Ti3SiO(130) slab [Cmcm] / r²SCAN / E_surf 1.58 J m⁻²
ZnTmCsTe3(010) slab [Cmcm] / r²SCAN+rVV10 / E_surf 0.30 J m⁻²
HfIrCu [Imma], (013) surface / r²SCAN / E_surf 2.18 J m⁻²
SnCu2K2Te4(110) slab [Fmm2] / r²SCAN+rVV10 / E_surf 0.33 J m⁻²
SnCd2S4(101) slab [I-42m] / r²SCAN / E_surf 0.33 J m⁻²
Al4PdSi(01-18) slab [R-3m] / r²SCAN / E_surf 1.13 J m⁻²
BiPd6Fe(331) slab [Fm-3m] / r²SCAN / E_surf 1.41 J m⁻²
FeCo2O4(001) slab [Imma] / r²SCAN (remark: may be polar) / E_surf 1.38 J m⁻²
AlSbO4(100) slab [I4_1md] / r²SCAN / E_surf 1.39 J m⁻²
zircon-type ScAsO4(100) slab [I4_1/amd] / r²SCAN / E_surf 0.69 J m⁻²
TaLi4O5(110) slab [I4/m] / r²SCAN / E_surf 0.45 J m⁻²
Cr2VC(041) slab [Cmcm], without spin polarization / r²SCAN / E_surf 3.18 J m⁻²
Sc2AuZn [P4/mmm], (100) surface / r²SCAN+rVV10 / E_surf 1.57 J m⁻²
MoSc(331) slab [Fd-3m] / r²SCAN / E_surf 1.47 J m⁻²
dhcp La(10-12) slab [P6_3/mmc] / r²SCAN+rVV10 / E_surf 0.90 J m⁻²
In8Cu7PbTe16(112) slab [I-4] / r²SCAN / E_surf 0.32 J m⁻²
Zn5AuCa2(130) slab [Cmcm] / r²SCAN / E_surf 0.95 J m⁻²
Si2BP [I212121], (211) surface / r²SCAN / E_surf 1.59 J m⁻²
MgCu2O4(211) slab [I4_1/a] / r²SCAN (remark: may be polar) / E_surf 1.29 J m⁻²
AlZn2CuSe4(001) slab [I-42m] / r²SCAN+rVV10 / E_surf 0.70 J m⁻²
Bi2CoTm6(10-10) slab [P-62m] / r²SCAN / E_surf 0.90 J m⁻²
Rh3BiH [Pm-3m], (211) surface / r²SCAN / E_surf 1.50 J m⁻²
AgCo2La6(121) slab [Immm], without spin polarization / r²SCAN / E_surf 0.75 J m⁻²
Sn7Be8ZrAs16(001) slab [I-4] / r²SCAN (remark: may be polar) / E_surf 1.01 J m⁻²
Ga2CaH2(01-11) slab [P-3m1] / r²SCAN / E_surf 0.87 J m⁻²
AlK3Cs6Sb4(0001) slab [P6_3/mmc] / r²SCAN+rVV10 (remark: may be polar) / E_surf 0.38 J m⁻²
AuPb2I7(011) slab [P-1] / r²SCAN+rVV10 / E_surf 0.18 J m⁻²
VO(010) slab [Pmmn] / r²SCAN+U+rVV10 / E_surf 1.63 J m⁻²
MgIn2Se4 [R-3m], (0001) surface / r²SCAN+rVV10 / E_surf 0.13 J m⁻²
AgGeSiP3(001) slab [Cm] / r²SCAN / E_surf 0.67 J m⁻²
GaLa2N(150) slab [Cmcm] / r²SCAN / E_surf 0.75 J m⁻²
V2Pt3 [I4/mmm], (001) surface / PBEsol / E_surf 1.73 J m⁻²